When a polar o-phase (Pca21) Hf$_{0.5}$Zr$_{0.5}$O$_{2}$ (111) layer between two grounded Rh (111) contacts (6 cation planes thick, ordered alloy, fcc Rh strained to fit the film, abrupt single-domain model, polarization counted from cubic fluorite, with 1/2 N added for each outermost cation at its top interface, polarized away from the top interface) is calculated with PBEsol with a finer k-mesh on r²SCAN+rVV10 geometries (remark: not checked against measurements; includes any change in the interface's reconstruction), the energy change from the stoichiometric interface (relative to N2 at 0 K, uncorrected) is -0.07 eV per N added. We ran r²SCAN+rVV10 on (001)-oriented polar orthorhombic Hf$_{0.5}$Zr$_{0.5}$O$_{2}$ (space group Pca2_1) between short-circuited oxygen-terminated RuO$_{2}$(100) electrodes (8 cation planes thick, ordered alloy, rutile RuO2 strained to fit the film, abrupt single-domain model, polarization counted from cubic fluorite, with 1/2 N added for each outermost cation at its top interface, polarized toward the top interface) (remark: not checked against measurements; an energy is sensitive to spin; the reference film became distorted at an interface; includes any change in the interface's reconstruction) and found that its energy change from the stoichiometric interface (relative to N2 at 0 K, uncorrected) is 1.29 eV per N added.